An antimony dopant on a nitrogen site (SbN) in beta-Si$_{3}$N$_{4}$ (charge -3, spin 1/2, on the N site with 3 Si at a mean 1.74 Å, about C1 symmetry, nucleus: N with 3 Si at 1.75 to 1.82 Å, 2.75 Å from the atom with the most spin) was studied in PBEsol on HSE06 geometries (remark: this charge is never the stable one), where its a$_{iso}$(¹⁴N) equals 23.0 MHz, its nitrogen-14 anisotropic hyperfine parameter (A∥ − a)/2 equals 3.81 MHz, its e²Qq/h (¹⁴N) equals -2.20 MHz and its spin-up minus spin-down electron count in the atom's Voronoi cell equals 0.086 electrons.
A fluorine dopant on a nitrogen site (FN) in wurtzite GaN (charge +1, spin 1/2, about Cs symmetry, nucleus: N with 4 Ga at 1.94 to 1.95 Å, 1.95 Å from the atom with the most spin, mean of 2 alike) was studied in r2SCAN on HSE06 geometries (remark: this charge is never the stable one; in a test radical the isotropic part was over 25% off the all-electron value), where its a$_{iso}$(¹⁴N) equals 26.0 MHz and its nitrogen-14 anisotropic hyperfine parameter (A∥ − a)/2 equals 2.74 MHz.
Within PBEsol on HSE06 geometries, a native nitrogen interstitial ($\mathrm{N_{i}}$) in wurtzite AlN (P6$_{3}$mc, hexagonal) (charge 0, spin 1/2, about Cs symmetry, nucleus: N with 4 Al at 1.86 to 1.91 Å, 2.8 Å from the atom with the most spin, mean of 2 alike) is found to have an a$_{iso}$(¹⁴N) of 2.84 MHz, a nitrogen-14 anisotropic hyperfine parameter (A∥ − a)/2 of 1.09 MHz, an e²Qq/h (¹⁴N) of -0.46 MHz and a spin-up minus spin-down electron count in the atom's Voronoi cell of 0.019 electrons.